DFT results

Within HSE06, LiC2O2 [C2/m, #12] is found to have a formation energy from the elements of -1.1 eV atom⁻¹.
CdAu2GeS2Se2 [C2] was studied in r2SCAN (remark: without LO-TO splitting), where its top zone-centre optical mode equals 364 cm^-1.
Within BLYP, CrWMo2Pt8 [I4/mmm, #139] (remark: doubtful: it includes the strain energy of another functional's geometry) is found to have a formation energy from the elements of -0.3 eV atom⁻¹.
Ag3AuTeSe [R3, #146] was studied in HSE06, where its ΔE_mix vs. R32 Ag3AuSe2 and R32 Ag3AuTe2 equals -1.239 meV atom⁻¹.
CsRbLiRhBr6 [P3m1, #156] was studied in PBEsol, where its electron band mass equals 1.09 mₑ.
CrAg3S4 [P-43m] was studied in HSE06, where its total magnetic moment per atom equals 0.2 μB per atom.
Cu2CdSiO3Se [Cm, #8] was studied in PBEsol, where its lowest ω_opt(Γ) (< 0 if imaginary) equals 58.72 cm^-1.
K2TeO4 [I4/mmm, #139] was studied in PBEsol0, where its calculated minimum direct energy gap equals 4.523 eV.
Within HSE06+BSE, S [P3221, #154] is found to have a binding energy of the lowest Q = 0 exciton of 0.756 eV, an optical gap (lowest bright exciton) of 3.090 eV and a refractive index at 589 nm including excitonic effects of 2.549. As measured, S (α, orthorhombic, Fddd) has a refractive index of 2.0377 (at 589 nm, orthorhombic).
wurtzite BeO (ε_[0001] = -0.75%, uniaxial) was studied in HSE06, where its calculated minimum direct energy gap equals 9.556 eV. As measured, unstrained BeO (P63mc) has a band gap of 10.6 eV.
WMo2S4Te2 [Cm, #8] (ε_[010] = -1%, uniaxial) was studied in r²SCAN+D3(BJ), where its atomic volume equals 20 Å³ per atom.
Within PET-MAD-S 1.6 (machine-learned potential), Rb2Mg2PSb [P4mm, #99] is found to have a C44 of 13.26 GPa, a Poisson's ratio (Hill) of 0.209, an isotropic aggregate VP of 3.794 km/s, a polycrystalline shear wave velocity of 2.302 km/s and a θD from elastic constants of 243.3 K.
BaLa2Pt [R3m] was studied in r2SCAN, where its lowest ω_opt(Γ) (< 0 if imaginary) equals 23.39 cm^-1.
Al4PAsSb2 [R3m, #160] was studied in PET-OMat-S+D3(BJ) (machine-learned potential), where its shear modulus (VRH average) equals 32.03 GPa, its modulus of elasticity (Hill average) equals 82.20 GPa, its C11 equals 108.9 GPa, its C12 equals 40.27 GPa, its C13 equals 36.51 GPa and its C33 equals 124.9 GPa.
HgGeF6 [R-3m, #166] (at the lattice parameters of HgHfF6) was studied in WC, where its calculated VBM–CBM gap equals 1.9 eV.
Within r²SCAN+D3(BJ), ordered Sr0.5Ca0.5O [I41/amd, #141] is found to have a mean electronic dielectric constant ε∞ of 3.531, a direction-averaged n(0) of 1.879 and an optical anisotropy Δn (ne − no) of 0.001.
Within rev-vdW-DF2, Ge2BiInTe5 [Cm, #8] is found to have a formation energy from the elements of -0.1 eV atom⁻¹.
HgLaScCd [F-43m, #216] was studied in PET-OMat-S (machine-learned potential) (remark: without LO-TO splitting), where its top zone-centre optical mode equals 125 cm^-1.
AlTe [Fm-3m, #225] was studied in OFR2, where its atomic volume equals 24 Å³ per atom.
ordered In0.25Al0.75Sb [P3m1, #156] (under biaxial strain of +1% in the (11-20) plane) was studied in HSE06 (remark: without LO-TO splitting), where its top zone-centre optical mode equals 322 cm^-1.
Within PBEsol, LaCdGa2Al [I-4m2, #119] is found to have an incompressibility of 76 GPa.
Within r2SCAN, CaF2-type PtAl2 (ε_[111] = +2.4%, uniaxial) (remark: without LO-TO splitting) is found to have a top zone-centre optical mode of 294 cm^-1.
Ta2NbMo3 [P4/mmm, #123] was studied in HSE06, where its calculated VBM–CBM gap equals 0.0 eV.
Within PBEsol, CdCN2 [I-42d, #122] is found to have a lowest ω_opt(Γ) (< 0 if imaginary) of 29.15 cm^-1, a mean electronic dielectric constant ε∞ of 3.508, a direction-averaged n(0) of 1.873 and an optical anisotropy Δn (ne − no) of 0.414.